DFT results

Q: What does BEEF-vdW on rev-vdW-DF2 geometries give for an ordered monolayer of the phosphonic acid C10H6F17O3P (R-PO(OH)2 → RPO3* + H2, R = 1H,1H,2H,2H-perfluorodecyl) on clean platinum (111) surface (remark: this kind of calculation missed its lab check)?
A: The grafting density σ with minimum energy per molecule (σ = 2.5, 3 or 3.75) is 2.50 molecules/nm².

Task: estimate the r²SCAN on HSE06 geometries result for the Mg_Ga–O_P complex in 3C-GaP (charge state -1, total spin 1/2, point group approx. Cs).
Answer: spin population summed over all Ga atoms 0.56 electrons, spin population summed over all Mg atoms 0.03 electrons, spin population summed over all O atoms 0.10 electrons and spin population summed over all P atoms 0.31 electrons

Q: What does DFT-r2SCAN give for the (100) surface of cubic TiRu [Pm-3m, cubic] (15.3 Å slab cut with a step profile, in-plane cell lengths 3.07 and 6.13 Å, Ti lying 1.25 Å inward of the outermost atom) (remark: r2SCAN probably overstates the clean faces' magnetism)?
A: The partial charge from Bader analysis is 1.30 e and the closest Ti-Ru contact is 2.476 angstrom.

Q: What does DD-RSH-CAM give for an In_Bi center in monoclinic BiSbTe3 [P2/m, monoclinic] (chemically ordered alloy) (remark: a further charge may be stable; this method missed its lab check)?
A: The single stable charge state of the dopant is 0.00 e.